| Compound | System | Functional | Remark | Apsis of the collision at 1 eV [Å] | Apsis of the collision at 3 eV [Å] | Apsis of the collision at 10 eV [Å] | Apsis of the collision at 30 eV [Å] | Apsis of the collision at 100 eV [Å] | Apsis of the collision at 300 eV [Å] |
|---|---|---|---|---|---|---|---|---|---|
| Mg–Ca pair (neutral atoms, isolated) | energies in the center-of-mass system, collision at zero impact parameter, lowest state found | scalar-relativistic PBE0 | not checked against measurements | 2.667 | 2.166 | 1.600 | 1.251 | 0.911 | 0.628 |